First-principles data

r²SCAN predicts that LaSi₂ (P6/mmm) (remark: doubtful: differences from other cells or methods may come from unequal k-meshes, smearings or other settings) has a frequency of the lowest Γ-point optical mode (negative values denote imaginary frequencies) of 70.05 cm^-1.